{"compound": "ZB GaAs", "system": "Zn incorporated on the Ga sublattice (Zn_Ga), [defect] = 1×10²⁰ cm⁻³, q = -1, ignoring scattering from mobile carriers", "method": "r2SCAN + T-matrix and Boltzmann transport", "remark": "this method missed its lab check on dopants that give free carriers; the defect's scattering is probably a little low; the change in the bonds probably reaches beyond the atoms calculated", "κ_L (300 K, defect IFC perturbation only) [W m⁻¹ K⁻¹]": 38.0}